Crystal & Functional & Result \\
\hline
the reaction (CH3)3CN* + O* → CH3C(CH2)(CH3)N* + OH* on Mo(321) & rev-vdW-DF2 & carbon-hydrogen distance in the activated complex (bond being broken) 1.46 Å; TS H···O distance (bond formation) 1.26 Å; ν$_{imag}$ of the transition state (magnitude, slab frozen) 1426 cm⁻¹; Q$_{ads}$^TS (Bader, net) -1.96 e; ZPE difference between transition state and initial state -0.16 eV \\
*CH$_{3}$C(C)C(CH$_{2}$)CH$_{3}$ + *O → *CH$_{3}$C(CH$_{2}$)C(C)CH$_{2}$ + *OH on Ru(10$\bar{1}$5) & rev-vdW-DF2 & carbon-hydrogen distance in the activated complex (bond being broken) 1.43 Å; TS H···O distance (bond formation) 1.20 Å; ν$_{imag}$ of the transition state (magnitude, slab frozen) 1403 cm⁻¹; Q$_{ads}$^TS (Bader, net) -1.33 e; ZPE difference between transition state and initial state -0.11 eV \\
CHC(O)CHC(C)O* → CC(O)CHC(C)O* + H* on Rh(211) & rev-vdW-DF2 & carbon-hydrogen distance in the activated complex (bond being broken) 1.53 Å; ν$_{imag}$ of the transition state (magnitude, slab frozen) 721 cm⁻¹; Q$_{ads}$^TS (Bader, net) -1.34 e; ZPE difference between transition state and initial state -0.15 eV \\
the reaction CH2C(O)O* → CHC(O)O* + H* on Ir(211) & rev-vdW-DF2 & carbon-hydrogen distance in the activated complex (bond being broken) 1.50 Å; ν$_{imag}$ of the transition state (magnitude, slab frozen) 727 cm⁻¹; Q$_{ads}$^TS (Bader, net) -0.65 e; ZPE difference between transition state and initial state -0.16 eV \\
the reaction Zr(Cp)* → Zr(cyclo[CCHCHCHCH])* + H* on Si-terminated ZrSi2(021) (axes c < a < b) & rev-vdW-DF2 & carbon-hydrogen distance in the activated complex (bond being broken) 2.03 Å; ν$_{imag}$ of the transition state (magnitude, slab frozen) 148 cm⁻¹; Q$_{ads}$^TS (Bader, net) -0.12 e; ZPE difference between transition state and initial state -0.15 eV \\
*CH$_{2}$CHCH$_{2}$ + *O → *CH$_{2}$CCH$_{2}$ + *OH on Cu(111) & rev-vdW-DF2 & carbon-hydrogen distance in the activated complex (bond being broken) 1.48 Å; TS H···O distance (bond formation) 1.22 Å; ν$_{imag}$ of the transition state (magnitude, slab frozen) 1441 cm⁻¹; Q$_{ads}$^TS (Bader, net) -1.11 e; ZPE difference between transition state and initial state -0.17 eV \\